Formula & System & Method & Remark & Intrinsic-atomic-orbital (IAO) charge of O (ground state) [e] \\
\hline
all-amorphous SiO$_2$-on-InGaZnO$_4$ stack & O atom (bonded to 1 H at 1.02 Å and 2 Ga at 1.86 to 2.02 Å; bonded to the added H; 4.2 Å into the amorphous InGaZnO4 from the interface) at a Ga vacancy with added H (charge -2; 3.0 Å into the amorphous InGaZnO4 from the interface) in a stack & HSE06 & one small model of the interface; includes a wider rearrangement of the stack & -0.72 \\
Si(001) with an overlayer of Si$_4$O$_5$N$_2$ & O atom (bonded to 2 Si at 1.61 to 1.63 Å with an angle of 158°; 2.5 Å from the defect's centre; 0.6 Å into the amorphous Si4O5N2 from the interface) at a regular Si-Si bond with added F (charge +1; 0.9 Å into the Si from the interface) in a stack & HSE06 & one small model of the interface & -0.89 \\
nitrided SiO$_2$ on (001) silicon & O atom (bonded to 2 Si at 1.59 to 1.60 Å with an angle of 168°; 4.0 Å from the defect's centre; 2.9 Å into the amorphous SiO2 from the interface) at a Si dangling bond (backed by three Si, a model of the Pb1 centre) with added F (charge 0; at the interface) in a stack & HSE06 & one small model of the interface & -0.92 \\
amorphous Al$_2$O$_3$ film on a β-Ga$_2$O$_3$(-201) substrate & O atom (bonded to 2 Al at 1.78 to 1.83 Å and 1 Ga at 2.17 Å; 2.5 Å from the defect's centre; 0.9 Å into the amorphous Al2O3 from the interface) at an O vacancy (charge 0; 1.0 Å into the amorphous Al2O3 from the interface) in a stack & HSE06 & one small model of the interface; the glass has partly ordered & -0.87 \\
SiO$_2$/GaN(1-100) & O atom (bonded to 1 Si at 1.60 Å and 1 Ga at 1.84 Å with an angle of 124°; 3.5 Å from the defect's centre; 0.7 Å into the amorphous SiO2 from the interface) at an N vacancy with added 2 H (charge 0; spin moment 1 μB; 0.3 Å into the amorphous SiO2 from the interface) in a stack & HSE06 & one small model of the interface; atoms move off their sites; a lower structure may be missing & -0.87 \\
Si(001) with an overlayer of HfSiO$_4$ & O atom (bonded to 1 Si at 1.69 Å and 2 Hf at 2.13 to 2.19 Å; 5.4 Å from the defect's centre; 3.1 Å into the amorphous HfSiO4 from the interface) at an O vacancy (charge 0; 2.8 Å into the amorphous HfSiO4 from the interface) in a stack & HSE06 & one small model of the interface; includes a wider rearrangement of the stack; atoms move off their sites & -0.85 \\
all-amorphous HfO$_2$-on-SiO$_2$ stack & O atom (bonded to 2 Si at 1.65 to 1.72 Å and 1 Hf at 2.40 Å; 3.5 Å from the defect's centre; 1.5 Å into the amorphous SiO2 from the interface) at interstitial H (charge +1; 0.9 Å into the amorphous SiO2 from the interface) in a stack & HSE06 & one small model of the interface & -0.88 \\
amorphous Al$_2$O$_3$ on cubic bixbyite In$_2$O$_3$(001) & O atom (bonded to 2 Al at 1.70 to 1.72 Å with an angle of 132°; 2.9 Å from the defect's centre; 4.7 Å into the amorphous Al2O3 from the interface) at an O vacancy (charge +2; 1.9 Å into the amorphous Al2O3 from the interface) in a stack & HSE06 & one small model of the interface; includes a wider rearrangement of the stack & -0.95 \\
SiO2 on 4H-SiC(11-20) & O atom (bonded to 1 H at 1.00 Å, 1 C at 1.49 Å and 1 Si at 1.90 Å; bonded to the added H; 0.6 Å into the amorphous SiO2 from the interface) at an O vacancy with added H (charge +1; 0.7 Å into the amorphous SiO2 from the interface) in a stack & HSE06 & one small model of the interface; the passivant doesn't stay bonded at the defect & -0.51 \\
amorphous HfO2 on amorphous Al2O3 & O atom (bonded to 3 Al at 1.78 to 1.93 Å; 4.3 Å from the defect's centre; 5.1 Å into the amorphous Al2O3 from the other interface) at an O vacancy (charge +2; 4.2 Å into the amorphous Al2O3 from the interface) in a stack & HSE06 & one small model of the interface; includes a wider rearrangement of the stack & -0.89 \\
Hf$_{0.5}$Zr$_{0.5}$O$_2$/SiO$_2$ on a (001)-oriented silicon substrate & O atom (bonded to 1 Hf at 2.01 Å and 2 Zr at 2.18 to 2.20 Å; 2.7 Å from the defect's centre; 1.9 Å into the amorphous Hf0.5Zr0.5O2 from the SiO2/Hf0.5Zr0.5O2 interface nearest the channel's lower face) at an O vacancy (charge 0; 2.8 Å into the amorphous Hf0.5Zr0.5O2 from the SiO2/Hf0.5Zr0.5O2 interface nearest the channel's lower face) in a stack & HSE06 & one small model of the interface & -0.80 \\
amorphous SiO2 on β-Ga2O3(001) & O atom (bonded to 2 Si at 1.60 to 1.64 Å with an angle of 118°; 1.5 Å into the amorphous SiO2 from the interface) in a stack & HSE06 & one small model of the interface & -0.90 \\
Si$_3$N$_4$/GaN structure with polar interfaces & added O atom (bonded to 1 H at 0.96 Å and 1 Si at 1.64 Å with an angle of 122°; 1.2 Å into the amorphous Si3N4 from the interface at the N face (000-1) of GaN) at a Si dangling bond (backed by three N) with added OH (charge 0; 1.4 Å into the amorphous Si3N4 from the interface at the N face (000-1) of GaN) in a stack & HSE06 & one small model of the interface & -0.82 \\
all-amorphous Al$_2$O$_3$-on-InGaZnO$_4$ stack & O atom (bonded to 1 O at 1.49 Å and 2 Al at 1.88 to 1.89 Å; bonded to the added O; 3.0 Å into the amorphous Al2O3 from the interface) at interstitial O (charge 0; 2.3 Å into the amorphous Al2O3 from the interface) in a stack & HSE06 & one small model of the interface; includes a wider rearrangement of the stack; atoms move off their sites & -0.44 \\
Al2O3 on GaN(0001) & O atom (bonded to 2 Al at 1.75 to 1.85 Å and 1 Ga at 1.96 Å; 3.9 Å from the defect's centre; 1.1 Å into the amorphous Al2O3 from the interface at the Ga face (0001) of GaN) at an N vacancy (charge +3; 1.5 Å into the GaN from the interface at the Ga face (0001) of GaN) in a stack & HSE06 & one small model of the interface; the glass has partly ordered; includes a wider rearrangement of the stack; atoms move off their sites & -0.85 \\
all-amorphous Al$_2$O$_3$-on-InGa$_3$Zn$_2$O$_8$ stack & O atom (bonded to 1 S at 1.50 Å and 1 Zn at 2.04 Å with an angle of 128°; bonded to the added S; 1.5 Å into the amorphous InGa3Zn2O8 from the interface) at an O vacancy with added S (charge +6; 0.3 Å into the amorphous InGa3Zn2O8 from the interface) in a stack & HSE06 & one small model of the interface; includes a wider rearrangement of the stack; an unsure alignment; atoms move off their sites; the passivant doesn't stay bonded at the defect & -0.91 \\
all-amorphous Al$_2$O$_3$-on-SiO$_2$ stack & O atom (bonded to 3 Al at 1.78 to 1.88 Å; 2.6 Å from the defect's centre; 5.4 Å into the amorphous Al2O3 from the interface) at an O vacancy (charge -2; 5.2 Å into the amorphous Al2O3 from the interface) in a stack & HSE06 & one small model of the interface & -0.90 \\
all-amorphous Al$_2$O$_3$-on-InGaZn$_4$O$_7$ stack & O atom (bonded to 3 Al at 1.92 to 2.09 Å and 1 In at 2.04 Å; bonded to the added In; 1.9 Å into the amorphous Al2O3 from the interface) at In on Al's site (charge 0; 2.1 Å into the amorphous Al2O3 from the interface) in a stack & HSE06 & one small model of the interface & -0.85 \\
amorphous ZrO2 on amorphous SiO2 & O atom (bonded to 3 Zr at 1.97 to 2.60 Å; 1.5 Å from the defect's centre; 2.1 Å into the amorphous ZrO2 from the interface) at an O vacancy (charge 0; 2.8 Å into the amorphous ZrO2 from the interface) in a stack & HSE06 & one small model of the interface; includes a wider rearrangement of the stack; atoms move off their sites & -0.79 \\
Al$_2$O$_3$/In$_{0.5}$Ga$_{0.5}$As(110) & O atom (bonded to 3 Al at 1.76 to 1.86 Å; 3.3 Å from the defect's centre; 1.7 Å into the amorphous Al2O3 from the interface) at a Ga dangling bond (backed by three As) with added F (charge 0; 0.6 Å into the In0.5Ga0.5As from the interface) in a stack & HSE06 & one small model of the interface; the alloy is an ordered stand-in & -0.89 \\
GeO2 on Ge(001) & O atom (bonded to 2 Ge at 1.74 to 1.76 Å with an angle of 151°; 3.0 Å from the defect's centre; 1.3 Å into the amorphous GeO2 from the interface) at an O vacancy (charge 0; 0.1 Å into the amorphous GeO2 from the interface) in a stack & HSE06 & one small model of the interface & -0.83 \\
non-crystalline Al$_2$O$_3$ on top of a single MoS$_2$ monolayer & O atom (bonded to 3 Al at 1.81 to 1.92 Å; 2.6 Å from the defect's centre; 3.2 Å into the amorphous Al2O3 from the interface) at an O dangling bond (backed by two Al) with F in place of the O (charge 0; 2.0 Å into the amorphous Al2O3 from the interface) in a stack & HSE06 on HSE06+D3(BJ) geometries & one small model of the interface & -0.91 \\